* YZrNi8B2 [P6/mmm]: r2SCAN, quasi-harmonic to first order direction-averaged linear expansion coefficient αL(300 K) computed with the r2SCAN functional 9.7 10⁻⁶/K, r2SCAN average linear TEC in the range 300–1000 K 10.7 10⁻⁶/K, r2SCAN Grüneisen parameter γ at room temperature 1.73, r2SCAN thermal pressure coefficient at room temperature 5.35 MPa/K
* rhombohedral NaBiTi2O6 [R3]: r2SCAN, quasi-harmonic to first order direction-averaged linear expansion coefficient αL(300 K) computed with the r2SCAN functional 9.5 10⁻⁶/K, r2SCAN average linear TEC in the range 300–1000 K 10.4 10⁻⁶/K, r2SCAN Grüneisen parameter γ at room temperature 1.16, r2SCAN thermal pressure coefficient at room temperature 3.22 MPa/K